{"formula": "tetragonal SnPb2CaTe2Se2", "sg": "P4/mmm, #123", "xc": "r²SCAN+rVV10", "net spin moment [Bohr magnetons per atom]": 0.00}